Simulation summary

r²SCAN gives orthorhombic Sr2SnO4(001) in Cmce (half a layer of O termination above O, from the bulk band edges) an E_vac − E_VBM of 6.35 eV. HSE gives orthorhombic SrYAgTe3(001) in Cmcm (half a layer of SrAgTe termination above Te, from the bulk band edges) an E_vac − E_VBM of 5.07 eV. r2SCAN+rVV10 predicts that CaAl2Si2-type BaCd2As2(10-12) in P-3m1 (As termination above Cd, from the bulk band edges) has an E_vac − E_VBM of 4.26 eV. r²SCAN gives paraelectric SrBi2Ta2O9(001) in I4/mmm (SrO termination above 2 O, from the bulk band edges) an E_vac − E_VBM of 4.16 eV. HSE predicts that tetragonal ZrO2(100) (ZrO2 termination above ZrO2, from the bulk band edges) has an E_vac − E_VBM of 6.64 eV. r²SCAN gives monoclinic Ca4Ru2O9(10-1) in P21/c (half a layer of O termination above Ca2O0.5 (out of Ca3O), O, 3 O, CaRu2, 3 O and O, from the bulk band edges) an E_vac − E_VBM of 4.17 eV. r²SCAN predicts that tetragonal CaCuF4(101) in I4/mcm (F termination above Ca, from the bulk band edges) has an E_vac − E_VBM of 6.24 eV. HSE predicts that the (10-1) surface of Ba2MnO3 in C2/c (ending in BaMn over BaO2, from the bulk band edges) has an E_vac − E_VBM of 3.21 eV.